Calculated properties

TiV5W6 (Immm), (001) surface plane, 6.5 Å thick by r2SCAN+SOC (remark: doubtful: it includes the strain energy of another functional's geometry) => surface energy σ 3.2 J m-2
ordered Sn0.4Ge0.6S0.2Te0.8 (Cm) by DFT-HSE06 => strong-absorption onset (α = 10 μm⁻¹) 1.336 eV, power reflection coefficient at 589 nm 57.02 %, n(589 nm) 5.107, optical constant k at λ = 589 nm 3.200, n(193 nm) 1.214, optical constant k at λ = 193 nm 1.900